Calculated properties

fcc Ni(001) slab, 21.1 Å thick; DFT-PBEsol (remark: doubtful: it includes the strain energy of another functional's geometry); surface energy per unit area: 2.60 J/m^2 [observed: Ni (Fm-3m): mean surface energy 2.28 J/m² (solid-vapor surface)]
NiPdGe2(010) slab (P2_1/m, No. 11), 3.5 Å thick; rev-vdW-DF2 (remark: doubtful: it includes the strain energy of another functional's geometry); surface energy per unit area: 1.22 J/m^2
w-InN(10-10) slab, 9.2 Å thick; DFT-PBEsol; surface energy per unit area: 1.34 J/m^2
Al3Ga2(010) slab (C2/m, No. 12), 5.9 Å thick; DFT-PBE; surface energy per unit area: 0.69 J/m^2
Al5Cu3Ru2(110) slab (C2/m, No. 12), 7.9 Å thick; BLYP (remark: doubtful: it includes the strain energy of another functional's geometry); surface energy per unit area: 1.20 J/m^2
α-quartz GeO2 (P3221), (0001) surface, 7.6 Å film; DFT-r2SCAN; surface energy per unit area: 1.03 J/m^2
CoFe2(100) slab (Fmmm, No. 69), 4.2 Å thick; DFT-PBEsol; surface energy per unit area: 2.96 J/m^2
Ni2RuSi6(001) slab (Immm, No. 71), 11.6 Å thick; PET-MAD-S 1.6 (machine-learned potential); surface energy per unit area: 1.69 J/m^2
YLaO3(010) slab (P2_1/m, No. 11), 5.7 Å thick; PET-OMAD-S (machine-learned potential); surface energy per unit area: 1.22 J/m^2
VTiSi4(110) slab (F222, No. 22), 6.0 Å thick; PET-OMAD-S (machine-learned potential); surface energy per unit area: 2.61 J/m^2
Zr2TiN3 (P-3m1), (10-10) surface, 8.2 Å film; DFT-PBE (remark: doubtful: it includes the strain energy of another functional's geometry); surface energy per unit area: 2.75 J/m^2
w-BN(10-10) slab (P6_3mc, No. 186), 8.9 Å thick; revPBE (remark: doubtful: it includes the strain energy of another functional's geometry); surface energy per unit area: 1.80 J/m^2
WNb(010) slab (Cmmm, No. 65), 6.8 Å thick; DFT-PBE (remark: doubtful: it includes the strain energy of another functional's geometry); surface energy per unit area: 2.72 J/m^2
WC-type ZrTe(11-20) slab, 3.8 Å thick; DFT-PBE; surface energy per unit area: 0.94 J/m^2
TiSi(100) slab (Cmmm, No. 65), 7.2 Å thick; DFT (LDA) (remark: doubtful: it includes the strain energy of another functional's geometry); surface energy per unit area: 1.92 J/m^2
W2MoGe2Si4 (Imm2), (010) surface, 14.7 Å film; DFT-r2SCAN (remark: doubtful: it includes the strain energy of another functional's geometry); surface energy per unit area: 2.39 J/m^2
HfWO4 (Cmmm), (010) surface, 6.9 Å film; WC (remark: doubtful: it includes the strain energy of another functional's geometry); surface energy per unit area: 0.99 J/m^2
chalcopyrite InCuS2(110) slab (I-42d, No. 122), 3.9 Å thick; DFT-PBE; surface energy per unit area: 0.32 J/m^2
B20 PtAl (P213), (001) surface, 9.8 Å film; DFT-PBE; surface energy per unit area: 1.38 J/m^2
NbTiGe4(110) slab (F222, No. 22), 4.3 Å thick; PET-OMAD-S (machine-learned potential); surface energy per unit area: 1.26 J/m^2
ZrTiSi2 (Pmn21), (010) surface, 20.3 Å film; DFT-r2SCAN; surface energy per unit area: 2.55 J/m^2
Ga2PSb(100) slab (Pmn2_1, No. 31), 6.2 Å thick; DFT-PBEsol (remark: doubtful: it includes the strain energy of another functional's geometry); surface energy per unit area: 0.57 J/m^2
Lu2Si3N4O3(100) slab (P-42_1m, No. 113), 7.6 Å thick; DFT-PBE; surface energy per unit area: 2.37 J/m^2
beta-TaNO (P21/c), (001) surface, 7.7 Å film; DFT-r2SCAN (remark: doubtful: it includes the strain energy of another functional's geometry); surface energy per unit area: 1.79 J/m^2
FeCo2Pt (Pmmm), (110) surface, 6.3 Å film; DFT-PBEsol; surface energy per unit area: 2.21 J/m^2
Co2B(101) slab (I4/mcm, No. 140), 7.9 Å thick; PET-OMat-S (machine-learned potential); surface energy per unit area: 2.67 J/m^2
ZrSrO3(100) slab (Pnma, No. 62), 8.7 Å thick; DFT-r2SCAN; surface energy per unit area: 1.34 J/m^2
InGaNSb (R3m), (11-20) surface, 5.8 Å film; DFT-r2SCAN; surface energy per unit area: 0.47 J/m^2
FeNiB (Ima2), (010) surface, 10.0 Å film; vdW-DF-cx (remark: doubtful: it includes the strain energy of another functional's geometry); surface energy per unit area: 3.51 J/m^2
InAgAu(11-20) slab (R3m, No. 160), 6.2 Å thick; DFT-PBEsol; surface energy per unit area: 0.66 J/m^2
PdPtGe2(010) slab (Pmc2_1, No. 26), 12.5 Å thick; PET-OMat-S (machine-learned potential); surface energy per unit area: 1.35 J/m^2
ZrHfO4(100) slab (C2/m, No. 12), 5.9 Å thick; DFT-PBEsol (remark: doubtful: it includes the strain energy of another functional's geometry); surface energy per unit area: 1.14 J/m^2